First-principles data

Na2LiRh3S6 (R-3) by r²SCAN -> transverse speed of sound in a polycrystal 3.016 km/s, elastic Debye temperature 387.1 K
NbCo2Ni2Ag (Imm2) by PET-OMat-S (machine-learned potential) -> transverse speed of sound in a polycrystal 3.007 km/s, elastic Debye temperature 427.4 K
YLuBiSbO₈ (C2, #5) by r²SCAN -> transverse speed of sound in a polycrystal 2.956 km/s, elastic Debye temperature 422.9 K
Mo₆CoRh (Pm3̄, #200) by SevenNet-0 (machine-learned potential) -> transverse speed of sound in a polycrystal 2.584 km/s, elastic Debye temperature 350.8 K
Hf₄Ir₃RhAs₄ (P4̄3m, #215) by PET-OMat-S+D3(BJ) (machine-learned potential) -> transverse speed of sound in a polycrystal 2.106 km/s, elastic Debye temperature 266.0 K
Ti₁₀Mn₈FeRu (I4/mmm, #139) by PET-OMat-S (machine-learned potential) -> transverse speed of sound in a polycrystal 3.007 km/s, elastic Debye temperature 422.5 K
VCr2Pd (Ama2) by SevenNet-l3i5 (machine-learned potential) -> transverse speed of sound in a polycrystal 2.120 km/s, elastic Debye temperature 304.0 K
In2GaAlSe6 (C2/c) by GGA-PBEsol -> transverse speed of sound in a polycrystal 1.673 km/s, elastic Debye temperature 188.2 K